We ran r2SCAN on IrSbP (P21212) and found that its mass density is 10.22 g/cm3, its decomposition energy ΔEd (compound minus competing phases) is 62 meV per atom and its atomization energy per atom is 4.92 eV atom⁻¹.
When Si2Sb3 (P-3m1, no. 164) is calculated with r2SCAN+rVV10, the mass density is 5.19 g/cm3, the decomposition energy ΔEd (compound minus competing phases) is 71 meV per atom, the atomization energy per atom is 3.53 eV atom⁻¹ and the D(EF) is 0.16 per eV per atom.
We ran r2SCAN on La3InO6 (P21/c) and found that its mass density is 6.66 g/cm3, its decomposition energy ΔEd (compound minus competing phases) is 73 meV per atom and its atomization energy per atom is 6.28 eV atom⁻¹.
We ran r2SCAN on V3Fe3Sn4 (Cm, no. 8) and found that its mass density is 7.41 g/cm3, its decomposition energy ΔEd (compound minus competing phases) is 95 meV per atom, its atomization energy per atom is 4.11 eV atom⁻¹ and its D(EF) is 0.49 per eV per atom.
We ran r2SCAN on LiAu6Sn9 (P3m1) and found that its mass density is 9.83 g/cm3, its decomposition energy ΔEd (compound minus competing phases) is 31 meV per atom, its atomization energy per atom is 3.37 eV atom⁻¹ and its D(EF) is 0.37 per eV per atom.
We ran r2SCAN+U on Cu3SnO5 (P2_12_12_1, no. 19) and found that its mass density is 6.53 g/cm3 and its decomposition energy ΔEd (compound minus competing phases) is 77 meV per atom.
When Li7Mn20O40 (Cm, no. 8) is calculated with r2SCAN+U, the mass density is 4.23 g/cm3 and the decomposition energy ΔEd (compound minus competing phases) is 29 meV per atom.
We ran r2SCAN on Zr2CuGe2 (C2/m, no. 12) and found that its mass density is 7.55 g/cm3, its decomposition energy ΔEd (compound minus competing phases) is 13 meV per atom, its atomization energy per atom is 5.32 eV atom⁻¹ and its D(EF) is 0.43 per eV per atom.
When Sr2YbH2Cl2F2 (Cmce, no. 64) is calculated with r2SCAN, the mass density is 4.82 g/cm3 and the atomization energy per atom is 4.20 eV atom⁻¹.
We ran r2SCAN on Gd2ZrO5 (Cmcm, no. 63) and found that its mass density is 6.23 g/cm3, its decomposition energy ΔEd (compound minus competing phases) is 54 meV per atom and its atomization energy per atom is 7.20 eV atom⁻¹.
When Na2HgSn (Cmcm, no. 63) is calculated with r2SCAN+rVV10, the mass density is 5.48 g/cm3, the decomposition energy ΔEd (compound minus competing phases) is 35 meV per atom, the atomization energy per atom is 1.87 eV atom⁻¹ and the D(EF) is 0.17 per eV per atom.
We ran r2SCAN+rVV10 on BiAlO4 (I4_1md, no. 109) and found that its mass density is 7.44 g/cm3, its decomposition energy ΔEd (compound minus competing phases) is 84 meV per atom and its atomization energy per atom is 4.86 eV atom⁻¹.
When RhPtInSb (Pmn2_1, no. 31) is calculated with r2SCAN+rVV10, the mass density is 11.69 g/cm3, the decomposition energy ΔEd (compound minus competing phases) is 57 meV per atom, the atomization energy per atom is 4.86 eV atom⁻¹ and the D(EF) is 0.24 per eV per atom.
We ran r2SCAN on NbInSn (Cmce, no. 64) and found that its mass density is 7.84 g/cm3, its decomposition energy ΔEd (compound minus competing phases) is 38 meV per atom, its atomization energy per atom is 4.13 eV atom⁻¹ and its D(EF) is 0.36 per eV per atom.
We ran r2SCAN on Zr2SiN4 (Pmma, no. 51) and found that its mass density is 5.33 g/cm3, its decomposition energy ΔEd (compound minus competing phases) is 80 meV per atom, its atomization energy per atom is 6.58 eV atom⁻¹ and its D(EF) is 0.10 per eV per atom.
We ran r2SCAN on MnCu2 (I4/mmm, no. 139) and found that its mass density is 8.03 g/cm3, its decomposition energy ΔEd (compound minus competing phases) is 15 meV per atom, its atomization energy per atom is 3.72 eV atom⁻¹ and its D(EF) is 0.27 per eV per atom.